DFT results

Ca3MgS2O2 in Cmmm
functional: DFT (PBEsol)
electron effective mass: 0.42 m₀

ZnPbTe₂ in P3m1, no. 156, nanosheet, 2 layers
functional: HSE06+D3
electron effective mass: 0.12 m₀

In₂KCsF₆ in R3, no. 146
functional: vdW-DF
electron effective mass: 0.76 m₀

RbKCs₂Te₆ in Cm, no. 8
functional: MGGAC
electron effective mass: 0.44 m₀

Cu2Al4AsPSe4 in C222
functional: vdW-DF-C09
electron effective mass: 0.19 m₀

Y₂O₂BrI in P4mm, no. 99
functional: r2SCAN+D3(BJ)
electron effective mass: 1.75 m₀

SiBiTe₃ in P3̄1m, no. 162
functional: DFT-LDA
electron effective mass: 0.18 m₀

FrK2As in Fm-3m
functional: mBEEF
electron effective mass: 0.16 m₀

As₂OSe₂ in C2/m, no. 12
functional: DFT-LDA
electron effective mass: 0.42 m₀

Yb₄H₄Br₃Cl in I4mm, no. 107
functional: DFT (r2SCAN)
electron effective mass: 0.57 m₀

Ba8Sb3AsH4 in I4mm
functional: DFT (r2SCAN)
electron effective mass: 0.26 m₀

Al2SiO5 in Cmcm
functional: optB86b-vdW
electron effective mass: 0.42 m₀

W2SeTe3 in P21/m
functional: rev-vdW-DF2
remark: doubtful
electron effective mass: 0.47 m₀

In₂TeSe in Cm, no. 8, nanosheet, 2 layers
functional: r2SCAN+D4
electron effective mass: 0.38 m₀

NiCs₂Br₅ in I4mm, no. 107
functional: DFT (PBEsol)
remark: doubtful: the gap is so narrow that the bands may be inverted
electron effective mass: 1.27 m₀

Ga₄In₂Te₅Se in Cm, no. 8
functional: HSE06+D3(BJ)
electron effective mass: 0.20 m₀